Calculated properties

Task: estimate the binary-encounter-Bethe (BEB) theory on G0W0 levels//ωB97X-D3(BJ) result for gaseous LuH3 (name: lutetium trihydride) (remark: not checked against measurements).
Answer: total EI cross section (70 eV) 6.48 Å², total EI cross section (100 eV) 6.25 Å², total EI cross section (200 eV) 5.14 Å², total EI cross section (500 eV) 3.43 Å² and total EI cross section (1000 eV) 2.34 Å²

Q: What does binary-encounter-Bethe (BEB) theory on Hartree-Fock orbitals with an ωB97M-V threshold give for gaseous BH2(NiPr2) (name: (diisopropylamino)borane) (remark: not checked against measurements)?
A: The total EI cross section (70 eV) is 20.0 Å², the total EI cross section (100 eV) is 19.6 Å², the total EI cross section (200 eV) is 15.5 Å², the total EI cross section (500 eV) is 9.11 Å² and the total EI cross section (1000 eV) is 5.52 Å².

Q: What does binary-encounter-Bethe (BEB) theory on G0W0 levels//ωB97X-D3(BJ) give for gaseous S(OtBu)2 (name: bis(tert-butoxo)sulfur) (remark: not checked against measurements)?
A: The total EI cross section (70 eV) is 30.3 Å², the total EI cross section (100 eV) is 29.6 Å², the total EI cross section (200 eV) is 23.6 Å², the total EI cross section (500 eV) is 13.9 Å² and the total EI cross section (1000 eV) is 8.40 Å².

Task: estimate the binary-encounter-Bethe (BEB) theory on G0W0 levels//ωB97X-D3(BJ) result for gaseous Rh(OH)2 (name: dihydroxorhodium) (remark: not checked against measurements).
Answer: total EI cross section (70 eV) 10.4 Å², total EI cross section (100 eV) 10.5 Å², total EI cross section (200 eV) 8.82 Å², total EI cross section (500 eV) 5.47 Å² and total EI cross section (1000 eV) 3.39 Å²

Task: estimate the binary-encounter-Bethe (BEB) theory on G0W0 levels//ωB97X-D3(BJ) result for gaseous InClBr (name: bromochloroindium) (remark: not checked against measurements).
Answer: total EI cross section (70 eV) 12.1 Å², total EI cross section (100 eV) 11.5 Å², total EI cross section (200 eV) 8.97 Å², total EI cross section (500 eV) 5.28 Å² and total EI cross section (1000 eV) 3.22 Å²

Q: What does binary-encounter-Bethe (BEB) theory on G0W0 levels//ωB97X-D3(BJ) give for gaseous InMe3(NHMe2) (name: (dimethylamine)trimethylindium) (remark: not checked against measurements)?
A: The total EI cross section (70 eV) is 23.9 Å², the total EI cross section (100 eV) is 23.2 Å², the total EI cross section (200 eV) is 18.4 Å², the total EI cross section (500 eV) is 10.9 Å² and the total EI cross section (1000 eV) is 6.64 Å².

Task: estimate the binary-encounter-Bethe (BEB) theory on G0W0 levels//ωB97X-D3(BJ) result for gaseous Pd(OH) (name: hydroxopalladium) (remark: not checked against measurements).
Answer: total EI cross section (70 eV) 9.33 Å², total EI cross section (100 eV) 9.29 Å², total EI cross section (200 eV) 7.78 Å², total EI cross section (500 eV) 4.82 Å² and total EI cross section (1000 eV) 2.98 Å²